Simulation summary

| Compound | Case | Theory | Remark | Average ECN of Si | Average Si bond length [Å] | Average q_Bader(Si) [e] | Mean change in the vectors of bonds distant from the dopant sites [Å] |
|---|---|---|---|---|---|---|---|
| free-standing (111) slab of polar orthorhombic (Pca21) HfO2 with 6 cation layers | polarization along c, 1×2 cell, OH⁻-capped positive face and H⁺-capped negative face with 2 of each per cell, 1 Si replacing Hf per 90 Å² cell, dopants at the film center | r2SCAN+rVV10 | not checked against measurements | 4.6 | 1.762 | 3.18 | 0.02 |
| free-standing (001) slab of monoclinic (P21/c) ZrO2 with 6 cation layers | p(2×1), clean surfaces, 1 Si on Zr sites per 54 Å², dopants in the top cation layer | r2SCAN+rVV10 | not checked against measurements | 3.9 | 1.632 | 3.21 | 0.02 |